{"formula": "C32H34B2N4O4", "sg": "P-1", "xc": "r2SCAN+rVV10", "average C Bader charge [e]": 0.08, "average H Bader charge [e]": 0.11, "average B Bader charge [e]": 2.30, "average O Bader charge [e]": -1.44, "average N Bader charge [e]": -1.26}
{"formula": "Bi3In4Mg2", "sg": "P-1, No. 2", "xc": "r2SCAN+rVV10", "average Mg Bader charge [e]": 1.46, "average In Bader charge [e]": -0.10, "average Bi Bader charge [e]": -0.84}
{"formula": "YbLiRb2F6", "sg": "Fm-3m, No. 225", "xc": "r2SCAN meta-GGA", "average Rb Bader charge [e]": 0.90, "average Li Bader charge [e]": 0.93, "average Yb Bader charge [e]": 2.28, "average F Bader charge [e]": -0.83}
{"formula": "sulvanite-type copper tantalum selenide", "xc": "r2SCAN meta-GGA", "average Cu Bader charge [e]": 0.35, "average Ta Bader charge [e]": 1.67, "average Se Bader charge [e]": -0.68}
{"formula": "SrSe2O5", "sg": "P-1", "xc": "r2SCAN meta-GGA", "average Sr Bader charge [e]": 1.70, "average Se Bader charge [e]": 2.05, "average O Bader charge [e]": -1.16}
{"formula": "V2Ni6Ir", "sg": "C2/m", "xc": "r2SCAN meta-GGA", "average V Bader charge [e]": 1.19, "average Ni Bader charge [e]": -0.24, "average Ir Bader charge [e]": -0.96}
{"formula": "Ag5Si2Te7", "sg": "C2, No. 5", "xc": "r2SCAN+rVV10", "average Ag Bader charge [e]": 0.14, "average Si Bader charge [e]": 0.85, "average Te Bader charge [e]": -0.35}
{"formula": "Zn2PtBr8", "sg": "C2/m", "xc": "r2SCAN+rVV10", "average Zn Bader charge [e]": 1.02, "average Pt Bader charge [e]": 0.62, "average Br Bader charge [e]": -0.33}